Task: estimate the r2SCAN+rVV10 result for a free-standing (-111) film of 6 cation layers cut from monoclinic (P21/c) Hf0.5Zr0.5O2 (Hf and Zr in alternate planes, with 2 H2O taken up on each face per 44 Å² cell) (remark: not checked against measurements; sensitive to the arrangement of H; the k-mesh can miss a band edge).
Answer: E_vac − E_CBM(bulk) at the surface with the higher vacuum level 2.33 eV and electron affinity E_vac − EC (bulk EC, lower of the two faces' vacuum levels) 2.29 eV